Computed values

Q: What does r²SCAN+SOC give for electrons in SrCuScSe2S (Cmcm) (remark: The undoped crystal's own electrons and holes change the coefficient by 10 μV/K or more up to 10¹⁸ per cm³ at 900 K, and the second set's often at heavier doping and lower temperature too. Those values hang on the gap, and on giving electrons and holes the same relaxation time. r2SCAN usually makes a gap too narrow. HSE06 gives these bands a gap of 1.57 eV)?
A: The peak thermoelectric power factor per relaxation time at 300 K is 3.9 ×10¹⁰ W/(m K² s), the peak thermoelectric power factor per relaxation time at 600 K is 12 ×10¹⁰ W/(m K² s) and the peak thermoelectric power factor per relaxation time at 900 K is 23 ×10¹⁰ W/(m K² s).

Task: estimate the r²SCAN+U result for tetragonal MgCoF$_{4}$ (I4$_{1}$md) (evaluated at temperature T = 600 K).
Answer: grain-interior phonon thermal conductivity parallel to a at 100 nm grain size 3.8 W/(m K), b-axis κ$_{ph}$ within one 100 nm crystallite 3.8 W/(m K) and intragranular κ$_{lat}$ along the c axis (grain size 100 nm) 5.2 W/(m K)